Simulation summary

compound & space group & system & functional & remark & result \\
\hline
La3N6Ti2 & I4/mmm & - & SevenNet-0 (machine-learned potential) & - & lowest ω_opt(Γ) (< 0 if imaginary) 58.94 cm⁻¹ \\
NbNiTa & Fddd & (100) face, 3.8 Å thick layer & SG4 & doubtful: the average over energy may be far from the value at the Fermi level itself, and can even change the other way & D(E) averaged from about 0.2 eV below to about 0.2 eV above EF 1.331 states/eV per atom \\
Fe5Al8 & I-43m & As substituting for Al (12-fold site), 1 in 16 & HSE12s & - & D(E) averaged from about 0.4 eV below to about 0.4 eV above EF 0.259 states/eV per atom; spin polarisation near the Fermi level -8.30 %; total spin magnetic moment of the cell 24.23 μ_B; largest atomic spin magnetic moment 2.980 μ_B \\
HfZrCGe & P-6m2 & neutral Zr vacancy, 32-atom cell, from the pure elements & r2SCAN & doubtful & formation energy E_f 4.54 eV \\